[HSEsol] spinel zinc indate (space group Fd-3m, cubic): calculated band gap = 3.01 eV
[r2SCAN] Zr2Fe3Ge (space group P63/mmc), (10-11) surface: work function = 3.49 eV
[r2SCAN] Ti2CoAl8 (space group P4/mmm): spin polarisation of the current, negative for the minority spin = 0.00 %, lowest plasma frequency of any direction = 2.54 eV, highest plasma frequency of any direction = 4.69 eV, resistivity times mean free path = 16.6 10⁻¹⁶ Ω m², resistivity times mean free path, along the best axis = 13.1 10⁻¹⁶ Ω m², resistivity times mean free path, along the worst axis = 36.3 10⁻¹⁶ Ω m²
[r2SCAN] NaIrO3 (space group Cmcm), (011) surface: surface energy = 0.90 J/m2
[r2SCAN with the gap of HSE06, with independent particles] double perovskite barium gadolinium niobate (space group I4/m, tetragonal): film's extinction coefficient k at 365 nm = 0.00, film's refractive index n at 365 nm = 2.21
[Boltzmann equation in r2SCAN+U] Cu2MgSiO5 (space group C2/m, monoclinic), temperature: 300 (remark: without scattering by spins): mean lattice thermal conductivity in r2SCAN+U at 300 K = 6.52 W/(m K), lattice thermal conductivity in its worst direction at 300 K by the Boltzmann equation in r2SCAN+U = 4.02 W/(m K), ratio of the best direction's lattice thermal conductivity to the worst's at 300 K by the Boltzmann equation in r2SCAN+U = 2.56
[r2SCAN] Y3Rh (space group Pnma): largest atomic moment = 0.05 μB, magnetisation = 0.06 T, size of the spin polarisation at Fermi level = 5 %, lead of parallel spins over the best other order = 8 meV per magnetic atom
[r2SCAN] CdAu2GeS4 (space group Pna2_1, orthorhombic): formation energy = -0.35 eV/atom
[r2SCAN] TmCo2Ge2 (space group I4/mmm, tetragonal): formation energy = -0.54 eV/atom
[anisotropic Eliashberg theory in r2SCAN] Ti2Tc3 (space group I4/mmm, tetragonal): superconducting temperature by anisotropic Eliashberg theory in r2SCAN, with any correction for spin-orbit coupling = 0.0 K
[phonons at Γ and the response to a field (r2SCAN)] Ba2Zn2Sb2O (space group P6_3/mmc, hexagonal), temperature: 600, bands: hse06, carriers: holes, doping: 19: static permittivity, as AMSET was given it = 18.7, polar phonon's effective energy = 26 meV
[r2SCAN+rVV10] CsSbAsS4 (space group P-1, triclinic): volume = 27.1 Å³/atom
[Boltzmann equation in r2SCAN] chalcopyrite zinc tin diarsenide, temperature: 300: mean lattice thermal conductivity in r2SCAN at 300 K = 17.42 W/(m K), lattice thermal conductivity in its worst direction at 300 K by the Boltzmann equation in r2SCAN = 17.07 W/(m K), ratio of the best direction's lattice thermal conductivity to the worst's at 300 K by the Boltzmann equation in r2SCAN = 1.06, mean width of the phonons, as a share of their frequency, at 300 K by the Boltzmann equation in r2SCAN = 1.10 %, share of the lattice thermal conductivity that is tunnelling between modes at 300 K by the Boltzmann equation in r2SCAN = 1.47 % [experiment: thermal conductivity = 15 W/(m K) (chalcopyrite, 300 K)]
[r2SCAN+rVV10] K2TcBr6 (space group Fm-3m): volume = 30.2 Å³/atom
[HSE06] BiRhSe (space group P2_13, cubic): calculated band gap = 0.70 eV
[r2SCAN] Al5C3N (space group P6_3/mmc, hexagonal), spin-unpolarized: formation energy = -0.49 eV/atom